rock-salt LiF(100) on top of cubic GaAs(100) by r²SCAN+rVV10 => work of separation 0.344 J/m², shortest distance across 2.24 Å, interface dipole -1.42 eV
Fm-3m NaF(100) on I4/mmm Rb2CaH4(001) by r²SCAN+rVV10 => work of separation 0.248 J/m², shortest distance across 2.41 Å, interface dipole 0.351 eV
cubic LiBr(100) on top of tetragonal Ga2AsP(100) [zincblende (110)], coincidence cell 2 by r²SCAN+rVV10 => work of separation 0.402 J/m², shortest distance across 2.63 Å, interface dipole -0.748 eV
tetragonal CrO2(100) on top of TiO2(100) (P42/mnm) by r²SCAN+rVV10 (remark: this method failed a lab check: work of separation) => work of separation 2.55 J/m²
TiSi2(111) (Fddd) on top of tetragonal SnO2(100), coincidence cell 2 by r²SCAN+rVV10 (remark: this method failed a lab check: work of separation) => work of separation 2.37 J/m²
stannite Cu2CdSnTe4(001) on top of cubic PbS(100) by r²SCAN+rVV10 => work of separation 0.563 J/m², shortest distance across 2.27 Å, interface dipole 0.709 eV
tetragonal ZnF2(100) on top of zinc-blende BeTe(110) by r²SCAN+rVV10 => work of separation 1.17 J/m², shortest distance across 1.51 Å, interface dipole -0.0974 eV
cubic CaTe(100) on top of rhombohedral RbNdSe2(10-14) by r²SCAN+rVV10 => work of separation 0.835 J/m², shortest distance across 2.96 Å, interface dipole 0.743 eV
hexagonal TaS2(0001) on top of fcc Pt(111) by r²SCAN+rVV10 => work of separation 1.58 J/m², shortest distance across 2.26 Å, contact potential 0.282 eV
Fm-3m BaSe(100) on P-421m BaS3(001) by r²SCAN+rVV10 => work of separation 0.312 J/m², shortest distance across 3.24 Å, interface dipole -0.185 eV
tetragonal BaTe3(001) on top of orthorhombic Sb2Se3(101) by r²SCAN+rVV10 => work of separation 0.288 J/m², shortest distance across 2.89 Å, interface dipole 0.321 eV
trigonal SrMg2As2(10-11) on top of cubic ZrO2(110) by r²SCAN+rVV10 => work of separation 1.21 J/m², shortest distance across 1.91 Å, interface dipole 0.493 eV
Ca(111) on SrF2(111) (fluorite structure) by r²SCAN+rVV10 (remark: this method failed a lab check: a work of adhesion's change between two substrates) => work of separation 0.640 J/m², work of adhesion (at most twice the metal's surface energy) 0.642 J/m², contact angle 81.9 degrees
cubic SrTiO3(110) on top of zinc-blende BeTe(110) by r²SCAN+rVV10 => work of separation 1.53 J/m², shortest distance across 1.56 Å, interface dipole -1.73 eV
monoclinic HfTe3(001) on top of tetragonal SnO2(100) by r²SCAN+rVV10 (remark: this method failed a lab check: work of separation) => work of separation 0.350 J/m²
Fm-3m LiI(110) on F-43m LuNiSb(110), fit 3 by r²SCAN+rVV10 => work of separation 1.23 J/m², shortest distance across 2.71 Å, interface dipole -0.619 eV